DFT results

Fe₅As (010) surface in Cmmm, film thickness 17.8 Å
functional: HSE12s
calculated bandgap energy: 0.0 eV

Zn₂Pt₂Ba in I4/mmm
functional: BEEF-vdW
calculated bandgap energy: 0.0 eV

Nb5AlSn2 in I4/mcm, (101) surface, 9.2 Å film
functional: PBEsol
calculated bandgap energy: 0.0 eV

NiWSi, (001) thin film, slab thickness of about 10 Å, indexed in the ordered cell, W atoms nearest the surface replaced with Mo
functional: HSEsol
calculated bandgap energy: 0.0 eV

VHfTaC3 in I4mm, (100) surface, 4.7 Å film
functional: HISS+SOC
calculated bandgap energy: 0.0 eV

Hf2TiWNi2Si6 in Cm
functional: OFR2
calculated bandgap energy: 0.0 eV

Cu₅Rh, (010) thin film, t ≈ 7 Å, outermost Cu atoms replaced with Ni
functional: HSE12s
calculated bandgap energy: 0.0 eV

Pb₅Sr₃O₈ in Cm
functional: evGW0@PBEsol
calculated bandgap energy: 2.4 eV

PdPtLa₂, (112̄0) thin film, approximately 8 Å thick, {110} in cubic notation
functional: HSEsol
calculated bandgap energy: 0.0 eV

GaZnCuS₃ in Cm
functional: HSE06
calculated bandgap energy: 1.8 eV

CrB-type manganese monoboride
functional: r2SCAN
calculated bandgap energy: 0.0 eV
measured: MnB (Pnma): band gap = 0 eV (a metal, no gap)

MnVB6 in Cm
functional: HSEsol
calculated bandgap energy: 0.0 eV

NiRhRu₄ (112̄0) surface in P3m1, film thickness 8.0 Å
functional: HISS
calculated bandgap energy: 0.0 eV

CoMoAs2 in P63/mmc, (10-10) surface, 8.9 Å film
functional: HSE06
calculated bandgap energy: 0.0 eV

Zn₅SSe₃Te (112̄0) surface in R3m, film thickness 8.0 Å
functional: r2SCAN
calculated bandgap energy: 2.3 eV

Mo₂W₂Ta (0001) surface in R3̄m, film thickness 9.1 Å
functional: HSE03
calculated bandgap energy: 0.0 eV

YScGa in P4/nmm, (100) surface, 10.6 Å film
functional: r²SCAN+D3(BJ)+SOC
calculated bandgap energy: 0.0 eV

Al₄GaP₄As (010) surface in Cm, film thickness 7.8 Å
functional: HSE06
calculated bandgap energy: 2.0 eV

AlRhRuTi in F4̄3m
functional: HSE06
calculated bandgap energy: 0.5 eV

AuCo₂Hf₂ in P4/mbm
functional: r2SCAN
calculated bandgap energy: 0.0 eV

GaIn₃Se₃S in P1
functional: r²SCAN+D3(BJ)
calculated bandgap energy: 1.0 eV

SnPb₂S₂Te (101̄0) surface in P3̄m1, film thickness 7.4 Å
functional: HSE06
calculated bandgap energy: 1.8 eV

Ag, (311) film, about 10 Å thick, with Pt for the outermost Ag
functional: HSE06
calculated bandgap energy: 0.0 eV

V₂HfB₆ (101̄0) surface in P6/mmm, film thickness 13.7 Å
functional: r2SCAN
calculated bandgap energy: 0.0 eV